Computed values

Si, Feᵢ–Hᵢ pair, charge 0, spin 3/2, about Cs symmetry, nucleus: Fe with 9 Si at 2.39 to 2.88 Å, part of the defect and with the most spin; HSE06 hybrid DFT (remark: transition-metal guests' couplings missed their lab check; the orbital term is left out, and may be large); isotropic ⁵⁷Fe hyperfine coupling a -14.0 MHz; axial ⁵⁷Fe hyperfine coupling b (A∥ = a + 2b) -2.64 MHz